HgHf3B4 in P-6m2 by r2SCAN => calculated band gap 0.00 eV
TiCaOF4 in Cc by PBEsol => net magnetic moment μ 0.00 Bohr magnetons per atom
KLiZnN12 in I222 by HSE06, on the structure from r2SCAN => electronic contribution to the relative permittivity at the HSE06 level 2.23
Rh4GaLiO8 in F-43m by r2SCAN => calculated band gap 1.22 eV